DFT-PBEsol predicts that the (11-20) surface of MnCu3Al6 (P3m1) (8.2 Å film) has an E_surf of 1.5 J/m^2.
DFT-r2SCAN predicts that the (001) Ti3MoPt surface (Cmcm, no. 63) (film thickness 8.8 Å) has a N(E) within ~0.2 eV of EF of 0.734 states/eV per atom.
HISS+SOC gives the (11-20) HgP2 surface (Cm, no. 8) (film thickness 6.7 Å) an ionization potential (IP) of 5.1 eV.
DFT-r2SCAN predicts that the (010) surface of MgHf5N6 (C2/m) (4.7 Å film) has an average distance from each atom to its closest neighbor of 2.190 angstrom, a film thickness t from the outermost nuclear positions of 3.081 angstrom and a minimum distance between any two atoms of 2.165 angstrom.
r2SCAN+SOC predicts that Ti5NbAl2C4 (P-3m1, no. 164) has a ΔEf of -0.9 eV/atom.
HISS predicts that a (100) slab of TiCoPtGa (ca. 10 Å thick, outermost gallium exchanged for aluminum) has a theoretical band-gap energy of 0.0 eV.
SCAN+rVV10 predicts that the (0001) VMo6 surface (R-3m, no. 166) (film thickness 12.6 Å) has a theoretical band-gap energy of 0.0 eV.
BEEF-vdW gives Zn substituting for In in AgInSe2 (R-3m) (14.3% Zn) a N(E) within ~0.4 eV of EF of 0.393 states/eV per atom.
DFT-HSE06 gives a neutral indium-on-palladium antisite (In_Pd) (site 4 of 5) in Pd14InSb (P4/mmm, no. 123) (supercell of 32 atoms) a N(E) within ~0.4 eV of EF of 0.571 states/eV per atom.
EAM (force field) predicts that TiCu2Ag6 (Immm) has a transverse acoustic velocity vT in polycrystalline form of 1.982 km/s and a ΘD (elastic) of 262.3 K.
N12 predicts that cadmium substituting for indium (Cd_In) (site 1 of 2) in Pd12In3Sn (P4/mmm, no. 123) (1 in every 6 substituted) has a N(E) within ~0.4 eV of EF of 0.741 states/eV per atom.
DFT-PBEsol gives the (110) Mo2RhNi surface (Pmmm, no. 47) (film thickness 6.6 Å) a work function φ of 5.1 eV.
DFT-r2SCAN gives In6PAs5 (R3, no. 146) a theoretical width of the largest electronic gap close to EF of 0.281 eV and a theoretical energy gap between occupied and unoccupied states of 0.281 eV.
PBEsol+DMFT predicts that ScAg2CoF7 (Imma, no. 74) (remark: not the ground state) has a largest local d moment surviving at long times in the paramagnet of 2.919 μB and a highest instantaneous on-site magnetic moment of the d electrons of 2.933 μB.
SevenNet-0 (machine-learned potential) predicts that neutral interstitial helium (He_i) in Ru5Rh7 (P2/m, no. 10) (24-atom host supercell, Ru-rich regime) has a formation enthalpy of -0.2 eV.
r2SCAN+SOC predicts that Sr substituting for Cd in CdSe (Fm-3m) (1 in 16) has an energy of substitution of -3.2 eV.